DFT results

Q: What does BLYP+D3 give for Cs2KAg3O6 (space group C2/m, monoclinic)?
A: The theoretical VBM–CBM gap is 0.64 eV.

Q: What does SOGGA give for BaAg2SiSe2Te2 (space group Fmm2, orthorhombic) (uniaxially strained by +3% along [001], zero transverse strain)?
A: The theoretical VBM–CBM gap is 0.26 eV.

Task: estimate the GGA-PBEsol result for Rb2CdSnTe4 (space group I-42m, tetragonal).
Answer: theoretical VBM–CBM gap 0.72 eV

Task: estimate the MS0 result for Mg5ZnS4Te2 (space group P3m1, trigonal).
Answer: theoretical VBM–CBM gap 1.37 eV

Q: What does GGA-PBEsol give for V5Re6Si (space group Cmmm, orthorhombic)?
A: The theoretical VBM–CBM gap is 0.00 eV.

Q: What does HISS give for plutonium monosilicide (space group F-43m, cubic) (remark: not the ground state; doubtful)?
A: The theoretical VBM–CBM gap is 0.23 eV.

Task: estimate the SCAN+rVV10 result for LaAg2Sn2 (space group I4/mmm, tetragonal).
Answer: theoretical VBM–CBM gap 0.00 eV

Q: What does HSE06 give for Lu3ScO6 (space group R-3, rhombohedral)?
A: The theoretical VBM–CBM gap is 5.92 eV.

Q: What does B3PW91 give for mercury(II) cyanamide (space group R-3m, rhombohedral)?
A: The theoretical VBM–CBM gap is 2.08 eV.

Task: estimate the HSE06 result for CrSnO2 (space group P63/mmc) (spins up-up-down-down).
Answer: theoretical VBM–CBM gap 0.00 eV

Task: estimate the vdW-DF3-opt2 result for WSi3C4 (space group R3m, rhombohedral).
Answer: theoretical VBM–CBM gap 0.00 eV

Task: estimate the M06-2X result for Tl2NbO3F (space group I4mm, tetragonal) (uniaxial strain ∥ [100]: -0.5%).
Answer: theoretical VBM–CBM gap 5.84 eV

Q: What does r²SCAN give for Ti3PbO (space group Pm-3m, cubic)?
A: The theoretical VBM–CBM gap is 0.00 eV.

In experiments on unstrained Ga2O3 (α, corundum, R-3c), the band gap is 5.1 eV.
Q: What does B3PW91 give for alpha-gallium oxide (under biaxial strain of +2.4% in the (10-10) plane)?
A: The theoretical VBM–CBM gap is 4.43 eV.

Q: What does rev-vdW-DF2 give for Hf2CSe MAX phase?
A: The theoretical VBM–CBM gap is 0.00 eV.

Task: estimate the HSE06 result for Ti12CO3N2 (space group Cmm2, orthorhombic) (at a pressure of 10 GPa).
Answer: theoretical VBM–CBM gap 0.00 eV

Q: What does HSE12 give for CsZn4P3 (space group R-3m, rhombohedral)?
A: The theoretical VBM–CBM gap is 1.21 eV.

Task: estimate the HSE06@PBE result for Hf2SnSiO8 (space group Imm2, orthorhombic).
Answer: theoretical VBM–CBM gap 4.41 eV

Task: estimate the r²SCAN+D3(BJ) result for 3R-molybdenum disulfide (space group R3m, rhombohedral) (+4.5% [1-100]/[0001] shear strain).
Answer: theoretical VBM–CBM gap 0.99 eV

Q: What does HSE06 give for Hf2PtGe (space group P2_1/m, monoclinic) (under biaxial strain of +1% in the (001) plane)?
A: The theoretical VBM–CBM gap is 0.00 eV.

Task: estimate the TM result for Ga4Se3S2 (space group C2/m, monoclinic).
Answer: theoretical VBM–CBM gap 0.00 eV

Q: What does GGA-PBEsol give for NiAs-type vanadium monosulfide (at a pressure of 2.5 GPa)?
A: The theoretical VBM–CBM gap is 0.00 eV.

Task: estimate the HSE06 result for Cs2GeTe2 (space group Ibam, orthorhombic).
Answer: theoretical VBM–CBM gap 1.81 eV

When unstrained NbN (phase not stated) is measured, the band gap is 0 eV (a metal, no gap).
Q: What does HSE06 give for delta′-NbN (space group P63/mmc) (+3.38% shear strain between [0001] and [1-100])?
A: The theoretical VBM–CBM gap is 0.00 eV.